Calculated properties

r²SCAN+rVV10 gives wurtzite AlN containing 8.33 at.% gadolinium relative to total cations ((0001) thin film under 0% biaxial strain, one quasirandom Al<sub>44</sub>Gd<sub>4</sub>N<sub>48</sub> supercell, monodomain state) a clamped-ion piezoelectric constant e33 of -0.48 C/m², a piezoelectric tensor component e33, internal-displacement contribution of 2.09 C/m² and an elastic constant C33 without internal-strain relaxation of 438 GPa.

r²SCAN+rVV10 predicts that polar orthorhombic (Pca21) ZrO2 with Al on 6.25% of the cation sites and W on 3.12% of the cation sites (stress-free, one quasi-random Zr29Al2WO64 cell, single domain, axis 1 the long one and 3 along the polarization as counted from fluorite) has a clamped-ion piezoelectric constant e33 of 0.57 C/m², a piezoelectric tensor component e33, internal-displacement contribution of -2.86 C/m² and an elastic constant C33 without internal-strain relaxation of 439 GPa.

r²SCAN+rVV10 predicts that polar orthorhombic HfO<sub>2</sub> (space group 29) with cation-site Al at 12.5% and compensating O vacancies on 3.12% of the O sublattice (Hf<sub>28</sub>Al<sub>4</sub>O<sub>62</sub> SQS (one configuration), (001) film, in-plane strain +2% biaxial, single domain, long axis labelled 1, polarization axis labelled 3 with its sense taken from the fluorite parent) (remark: a more distorted form of the stress-free polar phase is lower) has a clamped-ion piezoelectric constant e33 of 0.41 C/m², a piezoelectric tensor component e33, internal-displacement contribution of -3.09 C/m² and an elastic constant C33 without internal-strain relaxation of 423 GPa.

r²SCAN+rVV10 gives wurtzite Ga<sub>0.75</sub>Sc<sub>0.25</sub>N containing 16.7 at.% indium relative to total cations (zero external stress, random alloy modelled by one Ga<sub>28</sub>Sc<sub>12</sub>In<sub>8</sub>N<sub>48</sub> SQS, no domain walls) a clamped-ion piezoelectric constant e33 of -0.87 C/m², a piezoelectric tensor component e33, internal-displacement contribution of 2.38 C/m² and an elastic constant C33 without internal-strain relaxation of 360 GPa.

r²SCAN+rVV10 gives wurtzite-type GaN with Sc substituting 16.7% of the cations in c-axis-oriented columns (no applied stress or strain, Ga<sub>40</sub>Sc<sub>8</sub>N<sub>48</sub> cell, mono-domain) a clamped-ion piezoelectric constant e33 of -0.87 C/m², a piezoelectric tensor component e33, internal-displacement contribution of 2.08 C/m² and an elastic constant C33 without internal-strain relaxation of 409 GPa.

r²SCAN+rVV10 gives wurtzite AlN with Sc on 33.3% of the cation sites ((0001) film at -3% biaxial strain, one quasi-random Al32Sc16N48 cell, single domain) a clamped-ion piezoelectric constant e33 of -0.72 C/m², a piezoelectric tensor component e33, internal-displacement contribution of 2.21 C/m² and an elastic constant C33 without internal-strain relaxation of 410 GPa.

r²SCAN+rVV10 predicts that wurtzite Al<sub>0.83</sub>Sc<sub>0.17</sub>N containing 8.33 at.% indium relative to total cations (zero external stress, random alloy modelled by one Al<sub>36</sub>Sc<sub>8</sub>In<sub>4</sub>N<sub>48</sub> SQS, no domain walls) has a clamped-ion piezoelectric constant e33 of -0.54 C/m², a piezoelectric tensor component e33, internal-displacement contribution of 2.38 C/m² and an elastic constant C33 without internal-strain relaxation of 405 GPa.

r²SCAN+rVV10 predicts that polar orthorhombic (Pca21) ZrO2 with Zn on 3.12% of the cation sites and compensating vacancies on 1.56% of the O sites ((111) film at +2% biaxial strain, one quasi-random Zr31ZnO63 cell, single domain, axis 1 the long one and 3 along the polarization as counted from fluorite) has a clamped-ion piezoelectric constant e33 of 0.60 C/m², a piezoelectric tensor component e33, internal-displacement contribution of -1.89 C/m² and an elastic constant C33 without internal-strain relaxation of 404 GPa.

r²SCAN+rVV10 gives polar orthorhombic Hf<sub>0.5</sub>Zr<sub>0.5</sub>O<sub>2</sub> (space group 29) with cation-site Al at 6.25% and compensating O vacancies on 1.56% of the O sublattice (Hf<sub>15</sub>Zr<sub>15</sub>Al<sub>2</sub>O<sub>63</sub> SQS (one configuration), (001) film, in-plane strain -2% biaxial, single domain, long axis labelled 1, polarization axis labelled 3 with its sense taken from the fluorite parent) a clamped-ion piezoelectric constant e33 of 0.61 C/m², a piezoelectric tensor component e33, internal-displacement contribution of -1.24 C/m² and an elastic constant C33 without internal-strain relaxation of 469 GPa.

r²SCAN+rVV10 predicts that wurtzite GaN in which Zn replaces 12.5% of the cations and 4.17% of the N sites are left vacant for charge compensation (zero external stress, random alloy modelled by one Ga<sub>42</sub>Zn<sub>6</sub>N<sub>46</sub> SQS, no domain walls) has a clamped-ion piezoelectric constant e33 of -0.78 C/m², a piezoelectric tensor component e33, internal-displacement contribution of 1.58 C/m² and an elastic constant C33 without internal-strain relaxation of 425 GPa.

r²SCAN+rVV10 predicts that wurtzite Al<sub>0.67</sub>Sc<sub>0.33</sub>N containing 8.33 at.% yttrium relative to total cations ((0001) thin film under -1% biaxial strain, one quasirandom Al<sub>28</sub>Sc<sub>16</sub>Y<sub>4</sub>N<sub>48</sub> supercell, monodomain state) has a clamped-ion piezoelectric constant e33 of -0.56 C/m², a piezoelectric tensor component e33, internal-displacement contribution of 2.84 C/m² and an elastic constant C33 without internal-strain relaxation of 357 GPa.

r²SCAN+rVV10 predicts that wurtzite-phase AlN (ε<sub>biax</sub> = -3%, (0001) film, single ferroelectric domain) has a clamped-ion piezoelectric constant e33 of -0.57 C/m², a piezoelectric tensor component e33, internal-displacement contribution of 1.60 C/m² and an elastic constant C33 without internal-strain relaxation of 543 GPa.